DFT results

Task: estimate the HSE06 on r2SCAN geometries result for an O atom (bonded to 4 In; 3.59 Å from the defect) at an O vacancy (charge 0; the missing O was bonded to 2 In and 1 Zn; nearest metals In at 1.6 Å, In at 1.9 Å, Zn at 3.4 Å, Zn at 3.4 Å and Zn at 3.5 Å) in underdense amorphous InGaZnO4 of density 5.53 g/cm³ (remark: such values missed their lab check; a learned potential made the glass).
Answer: C_Q(¹⁷O) 2.22 MHz